{"compound": "Ti₄ZrHf₃Si₈", "space_group": "Pm, #6", "system": "neutral Ti vacancy (V_Ti) (site 1 of 4), 32-site supercell, all Δμ = 0 relative to the elemental phases", "method": "GGA-PBEsol", "formation energy [eV]": 3.52}
{"compound": "LuSH", "space_group": "P4/nmm, #129", "system": "neutral H vacancy (V_H), 24-site supercell, all Δμ = 0 relative to the elemental phases", "method": "r²SCAN", "formation energy [eV]": 1.27}
{"compound": "WSnO₄", "space_group": "I4₁md, #109", "system": "neutral Sn vacancy (V_Sn), 24-site supercell, all Δμ = 0 relative to the elemental phases", "method": "r²SCAN", "formation energy [eV]": -0.43}
{"compound": "Sb₂Se₂Te", "system": "neutral Sb vacancy (V_Sb) (next to 6 Se) in a sheet, -1.5% equibiaxial in-plane strain on a 35-atom cell, with the pure elements as reservoirs", "method": "r²SCAN", "remark": "doubtful: it includes the strain energy of another functional's geometry", "formation energy [eV]": 1.60}
{"compound": "SnCdPbTe₃", "space_group": "P3m1, #156", "system": "neutral Pb self-interstitial (Pbᵢ), 24-site supercell, all Δμ = 0 relative to the elemental phases", "method": "DFT-LDA", "remark": "doubtful", "formation energy [eV]": 1.47}
{"compound": "Ga₂TeSe", "space_group": "P6₃mc, #186", "system": "neutral Ga vacancy (V_Ga) (next to 1 Ga and 3 Se), 72-site supercell, all Δμ = 0 relative to the elemental phases", "method": "PET-OMat-S (machine-learned potential)", "remark": "doubtful: it includes the strain energy of another functional's geometry", "formation energy [eV]": 1.66}
{"compound": "ZnHgBa₂O₄", "space_group": "P4/mmm, #123", "system": "neutral Hg vacancy (V_Hg), +2% biaxial strain in the (001) plane of the ordered structure, 32-atom supercell, referenced to the pure elements", "method": "MACE-MPA-0 (machine-learned potential)", "formation energy [eV]": 1.44}
{"compound": "MgZn2S2Se", "space_group": "P3m1", "system": "neutral Se interstitial, 24-atom cell, from the pure elements", "method": "GGA-PBE", "remark": "doubtful: it includes the strain energy of another functional's geometry", "formation energy [eV]": 2.62}
{"compound": "Ga₅PAs₄", "space_group": "Cm, #8", "system": "neutral As vacancy (V_As) (site 4 of 4), 30-site supercell, all Δμ = 0 relative to the elemental phases", "method": "PBE+D3(BJ)", "remark": "doubtful: it includes the strain energy of another functional's geometry", "formation energy [eV]": 3.05}
{"compound": "InZnScO₄", "space_group": "R3m, #160", "system": "neutral O self-interstitial (Oᵢ), referenced to the elemental phases, 28 atoms per supercell, biaxial ε_∥ = +3% in (0001)", "method": "r²SCAN", "remark": "doubtful: it includes the strain energy of another functional's geometry", "formation energy [eV]": 0.84}
{"compound": "AlGaAs₂", "space_group": "P1, #1", "system": "neutral Al vacancy (V_Al) (site 3 of 3), 24-site supercell, all Δμ = 0 relative to the elemental phases", "method": "GGA-PBE", "formation energy [eV]": 3.60}
{"compound": "AlGa₂N₃", "space_group": "Cm, #8", "system": "neutral N vacancy (V_N) (site 3 of 6), 36-site supercell, all Δμ = 0 relative to the elemental phases", "method": "MACE-MPA-0 (machine-learned potential)", "formation energy [eV]": 3.40}